Computed values

Task: estimate the DFT (r2SCAN) result for orthorhombic Sc2ZrAs2Se2 (Pmmm, #47) (+4.5% (010) biaxial strain).
Answer: computed band gap 0.00 eV

Q: What does PBEsol+D3 give for monoclinic Mg3Cd4SeTe6 (Cm, #8)?
A: The mean electron mass is 0.12 electron masses.